PBEsol+U+V predicts that sodium iron oxide (NaFeO2) (I-42d, no. 122) (element: Fe) has an average linear-response Hubbard U of 6.11 eV, a linear-response inter-site V averaged over the ligands of 1.39 eV and a d-projected weight at the valence-band maximum (VBM) within PBEsol+U+V of 14 %.